Q: What does DFT-r2SCAN give for a near-interface Ge dangling-bond defect (three Ge–Ge back bonds) in the nitrided GeO<sub>2</sub>/Ge(001) stack (0.9 Å from interface 2 on the Ge side) (remark: one site in one model; shallow levels aren't counted)?
A: The charge state stable for all Fermi levels in the Ge band gap is -1 e.

Q: What does HISS give for a Ge DB (back bonds: 2 Ge, 1 O) + F near the Al<sub>2</sub>O<sub>3</sub>/Ge(001) interface (depth 0.8 Å in the Ge, upper (001) face against Al<sub>2</sub>O<sub>3</sub>, interface 1) (remark: one site in one model; shallow levels aren't counted; a lower structure may be missing; the passivant also bonds to other atoms)?
A: The charge state stable for all Fermi levels in the Ge band gap is 0.00 e.